DFT results

ordered Ta0.5Nb0.5P (Pc); DFT-PBE; E_mix (ref. NbP and TaP, both I41md) -0.500 meV atom⁻¹